Calculated properties

With r2SCAN+rVV10 with HSE06 band edges, we obtain for KLaTe2(0001) covered by trigonal La2O3(01-11), fit 2 a valence band step from KLaTe2 to La2O3 of -2.26 eV and a conduction band step from KLaTe2 to La2O3 of 1.05 eV.
With r2SCAN+rVV10 with HSE06 band edges, we obtain for P31c Si3N4(10-10) on P21/m Bi2In4S9(001) a valence band step from Bi2In4S9 to Si3N4 of 0.117 eV and a conduction band step from Bi2In4S9 to Si3N4 of 3.96 eV.
With r2SCAN+rVV10 with HSE06 band edges, we obtain for P63mc CdS(11-20) on F-43m InSb(110) a valence band step from InSb to CdS of -1.61 eV and a conduction band step from InSb to CdS of 0.497 eV.
With r2SCAN+rVV10 with HSE06 band edges, we obtain for IrP3(100) covered by Li3NbO4(100) a valence band step from IrP3 to Li3NbO4 of -3.61 eV and a conduction band step from IrP3 to Li3NbO4 of 1.18 eV.
Calculations on NdN(100) covered by WO3(001) with r2SCAN+rVV10 with HSE06 band edges (remark: 4f levels left out) yield a valence band step from NdN to WO3 of -2.32 eV and a conduction band step from NdN to WO3 of -1.15 eV.
Calculations on SrS(100) covered by InGaZnO4(11-20) with r2SCAN+rVV10 with HSE06 band edges yield a valence band step from SrS to InGaZnO4 of -0.910 eV and a conduction band step from SrS to InGaZnO4 of -1.34 eV.
With r2SCAN+rVV10 with HSE06 band edges, we obtain for NdNbO4(010) covered by AlGaN2(100) [wurtzite (11-20)] (remark: 4f levels left out) a valence band step from NdNbO4 to AlGaN2 of 1.52 eV and a conduction band step from NdNbO4 to AlGaN2 of 0.720 eV.
With r2SCAN+rVV10 with HSE06 band edges, we obtain for hexagonal MoTe2(0001) covered by rhombohedral InSe(0001) a valence band step from MoTe2 to InSe of -0.464 eV and a conduction band step from MoTe2 to InSe of -0.549 eV.
With r2SCAN+rVV10 with HSE06 band edges, we obtain for SnO(001) covered by Si(100) a valence band step from SnO to Si of -0.300 eV and a conduction band step from SnO to Si of 0.573 eV.
With r2SCAN+rVV10 with HSE06 band edges, we obtain for ilmenite-type CaSnO3(0001) covered by HfS2(0001) a valence band step from CaSnO3 to HfS2 of -0.522 eV and a conduction band step from CaSnO3 to HfS2 of -3.48 eV.
With r2SCAN+rVV10 with HSE06 band edges, we obtain for tetragonal BaTiO3(100) covered by Ba2ZnO3(001) a valence band step from BaTiO3 to Ba2ZnO3 of -0.544 eV and a conduction band step from BaTiO3 to Ba2ZnO3 of 0.640 eV.
With r2SCAN+rVV10 with HSE06 band edges, we obtain for Sr3V2O8(01-12) covered by CaPtF6(01-12), fit 2 a valence band step from Sr3V2O8 to CaPtF6 of -1.19 eV and a conduction band step from Sr3V2O8 to CaPtF6 of -1.77 eV.
With r2SCAN+rVV10 with HSE06 band edges, we obtain for CoF2(100) covered by CdZnTe2(112) [zincblende (110)], fit 3 a valence band step from CoF2 to CdZnTe2 of 1.90 eV and a conduction band step from CoF2 to CdZnTe2 of -1.54 eV.
Calculations on LaSF(001) covered by As2Te3(100) with r2SCAN+rVV10 with HSE06 band edges yield a valence band step from LaSF to As2Te3 of 1.79 eV and a conduction band step from LaSF to As2Te3 of 0.103 eV.
Calculations on SnO2(100) covered by Sr2Nb2O7(010) with r2SCAN+rVV10 with HSE06 band edges yield a valence band step from SnO2 to Sr2Nb2O7 of 0.470 eV and a conduction band step from SnO2 to Sr2Nb2O7 of 1.67 eV.
Calculations on Cu2ZnSnS4(001) covered by Rh2O3(100), fit 3 with r2SCAN+rVV10 with HSE06 band edges yield a valence band step from Cu2ZnSnS4 to Rh2O3 of -0.396 eV and a conduction band step from Cu2ZnSnS4 to Rh2O3 of 0.837 eV.